When orthorhombic Sn3InMg2 (space group Cmmm, #65) is calculated with r²SCAN, the absorption cross section per unit volume of a small sphere in water from 400 to 700 nm is 7.1 μm²/μm³ and the absorption cross section per unit volume of a small sphere in water from 700 to 1350 nm is 1.9 μm²/μm³. We ran r²SCAN on monoclinic Ag5Pd2Ca4 (space group P2/m, #10) and found that its absorption cross section per unit volume of a small sphere in water from 400 to 700 nm is 31 μm²/μm³ and its absorption cross section per unit volume of a small sphere in water from 700 to 1350 nm is 7.8 μm²/μm³.